| Compound | Space group | experimental value | Method | Result |
|---|---|---|---|---|
| Mg$_{3}$HgTe$_{4}$ | I$\bar{4}$2m | - | hybrid DFT (HSE06) | calculated least direct gap 2.30 eV |
| Pb$_{3}$TiO$_{5}$ | Pmc2$_{1}$ | - | DFT (r2SCAN) | calculated least direct gap 2.99 eV |
| In$_{3}$O$_{2}$(OH)$_{4}$F | P2$_{1}$/m | - | HSE06+D3 | calculated least direct gap 4.10 eV; calculated band gap with spin-orbit coupling 4.10 eV; density 5.42 g/cm³; energy above competing phases 15 meV/atom |
| BiSb$_{3}$S$_{6}$ | P2$_{1}$/m | - | hybrid DFT (HSE06) | calculated least direct gap 1.83 eV |
| NaTlTa2O7 | Imma | - | r²SCAN+rVV10 | calculated least direct gap 1.80 eV |
| K2(SH)(SeH) | Pm | - | hybrid DFT (HSE06) | calculated least direct gap 4.11 eV; calculated band gap with spin-orbit coupling 4.02 eV |
| LiBiZnO$_{2}$(SO$_{4}$) | Pnma | - | DFT (PBEsol) | calculated least direct gap 3.30 eV |
| Pb$_{4}$O$_{7}$ | P$\bar{1}$ | - | hybrid DFT (HSE06) | calculated least direct gap 2.14 eV; density 7.91 g/cm³ |
| YSI | R3m | YSI (hexagonal): density 4.03 g/cm³ (X-ray density) | HSE06+D3 | calculated least direct gap 4.27 eV; calculated band gap with spin-orbit coupling 3.41 eV; density 4.48 g/cm³; energy above competing phases 88 meV/atom |
| LiBiO$_{3}$ | R$\bar{3}$ | LiBiO3 (Pccn): band gap 1.63 eV | hybrid DFT (HSE06) | calculated least direct gap 2.88 eV |
| Au$_{4}$Hf$_{3}$O$_{8}$ | R$\bar{3}$m | - | hybrid DFT (HSE06) | calculated least direct gap 2.60 eV; calculated band gap with spin-orbit coupling 2.30 eV |
| Sr$_{2}$LaV$_{2}$O$_{7}$ | Cmcm | - | DFT (r2SCAN) | calculated least direct gap 0.33 eV |